Calculated properties

Crystal & Symmetry & Functional & Result & lab value \\
\hline
hexagonal Hf₃C₂As & P6₃/mmc, no. 194 & DFT (r2SCAN) & dNN(Hf–C) 2.28 Å; dNN(Hf–As) 2.72 Å & - \\
rhombohedral BaBiO₃ & R3̄, no. 148 & DFT (r2SCAN) & electron effective mass m* 0.26 mₑ & - \\
monoclinic C₇H₈ClNO & P2₁/c, no. 14 & r2SCAN+rVV10 & electron effective mass m* 4.10 mₑ & - \\
famatinite Cu3SbS4 & I-42m & DFT (r2SCAN) & shear modulus 30.1 GPa; Young's modulus (Y) 79.9 GPa; Poisson's ratio σ 0.33; ρ_calc 4.72 g cm⁻³; K 76.9 GPa; Ranganathan–Ostoja-Starzewski anisotropy index 0.84 & density = 4.687 g/cm³ (famatinite, 299 K, X-ray density) \\
orthorhombic Fe₂OF₃ & Amm2, no. 38 & r2SCAN+U & calculated minimum direct band gap 2.29 eV & - \\
SnGeTe3 & P-31m & r2SCAN+rVV10 & interband ε2 at 0.5 eV 7.0; interband ε2 at 0.75 eV 5.4; interband ε2 at 1 eV 5.3; interband ε2 at 1.25 eV 7.6; interband ε2 at 1.5 eV 11; interband ε2 at 2 eV 12 & - \\
cubic Ba₂YTiO₆ & Fm3̄m, no. 225 & DFT (r2SCAN) & mean Ba Bader volume 22.8 Å^3; mean Y Bader volume 11.7 Å^3; mean Ti Bader volume 6.7 Å^3; mean O Bader volume 13.9 Å^3 & - \\
monoclinic Mg₃Co₂Ga₇ & C2/c, no. 15 & DFT (r2SCAN) & average Bader charge of Mg 1.57 e; average Bader charge of Co -1.08 e; average Bader charge of Ga -0.36 e & - \\